Calculated properties

At the PBEsol+SOC level, Ru2CoPtNi2Al6 (space group I4mm) shows a calculated band gap of 0.00 eV.
According to rVV10, BiRhI$_6$ (space group C2, monoclinic) (uniaxially strained by -1.5% along [100]) has a lowest optical-branch frequency at the BZ center (negative for an imaginary mode) of 20.96 cm^-1.
At the HSE06+D3(BJ) level, TaVCSe2 (space group P3m1) (on the lattice of TaNbCSe2) shows a near-Fermi-level density of states (DOS, window half-width ≈ 0.2 eV) of 0.217 states/eV per atom.
At the GFN1-xTB (tight binding) level, GaAl$_2$BAs$_4$ (space group R3m, rhombohedral) (remark: without LO-TO splitting) shows a maximum zone-center phonon frequency (no LO-TO splitting) of 565 cm^-1.